Computed values

compound; symmetry; system; method; remark; calculated Eg [eV]; experiment
Co1 Rh2 Se6; C2/m, #12; -; PBEsol+DMFT; -; 0.00; -
ScIn2S4; R-3m; on the lattice of ScIn2Se4; optB88-vdW; -; 0.00; -
At1 Br2 I1; Cmc2_1, #36; at p = 2 GPa; HSE06+D3(BJ); -; 0.97; -
dizirconium carbide; P-3m1, #164; -; rMS-RPBEl; -; 0.00; -
AgInSe2; Amm2; -; HSE06 hybrid DFT; -; 0.00; AgInSe2 (I-42d): band gap = 1.18 eV
Ga5 In2 P7; R3m, #160; -; DFT-LDA; -; 0.80; -
Zn3PrBi2; P-3m1; +3.6% biaxial strain in the (0001) plane, other dimensions held; r2SCAN meta-GGA; -; 0.00; -
Mo1 Os3; Pmmn, #59; -; HSE06 hybrid DFT; -; 0.00; -
MnP-type PdSi; Pnma; -; HSE12s; -; 0.00; band gap = 0 eV (B31, a metal, no gap)
Mg2HfGeO6; R3; R3 order with 23% unlike pairs; HSE06 hybrid DFT; -; 5.45; -
Nb1 O5 Ta1; Pm, #6; at p = 2.5 GPa; HSE06@PBE; -; 3.71; -
Al1 Cu2 Ti1; P6_3/mmc, #194; biaxially strained by -0.75% in the (0001) plane; HSE06 hybrid DFT; -; 0.00; -
Hf1 Se6 Ti2; P-31c, #163; -; HSE06+D3(BJ); doubtful; 0.35; -
As4 Hf2 Pd4 Ti1; Pm, #6; -; OFR2; -; 0.00; -
Ca2V3O8; C2/m; +1.5% biaxial strain in the (001) plane, other dimensions held; HISS; -; 3.80; -
I2 Se1 Sr2; R-3m, #166; -; BEEF-vdW; -; 3.22; -
Al2 As5 B4 N1; Cm, #8; -; DFT-LDA; -; 0.00; -
Ge1 Pb3 Se4; I4/mmm, #139; -; GW (G0W0@r²SCAN); -; 0.70; -
Hf1 S3 Se3 Ti1 Zr1; Cm, #8; -; PBE0; -; 1.47; -
pyrite-type GeN2; Pa-3, #205; biaxially strained by -1% in the (001) plane; HSEsol; -; 3.93; -
gadolinium fluoride; P6_3/m, #176; -; HSEsol; -; 9.97; GdF3 (Pnma): band gap = 11.0 eV (film)
Mg8 Se16 Si3 Ti1; Pm, #6; -; HSE06 hybrid DFT; -; 2.61; -
ordered Cs0.5Rb0.5LiS0.5Se0.5; Amm2, #38; -; HSE06 hybrid DFT; -; 2.78; -
Bi2Ge2O7; Fd-3m; +2.4% uniaxial strain along [001], other dimensions held; DFT (PBEsol); -; 2.10; -
Ni2V2Se3S3; Pm; -; HSE06 hybrid DFT; -; 0.00; -
Rh1 Ru1; P-3m1, #164; -; r2SCAN meta-GGA; -; 0.00; -
Al1 B4 Mn3; Pmmm, #47; +2% biaxial strain parallel to (001), zero out-of-plane strain; PBEsol+DMFT; -; 0.00; -
Pd3Cu2AgIn2; R3m; on the lattice of Pd3Au2AgIn2; HSE06 hybrid DFT; -; 0.00; -
N6 Nb1 Ti1 Zr4; Amm2, #38; -; DFT (PBEsol); -; 0.00; -
Ba3 Sn1 Te4; Pmm2, #25; -; HSE06 hybrid DFT; -; 1.48; -
Al5 Ni6 Si1; Cmmm, #65; -; r2SCAN meta-GGA; -; 0.00; -
C6 F4 I2; P2_1/c, #14; biaxially strained by +1% in the (001) plane; HSE06+D3; -; 4.01; -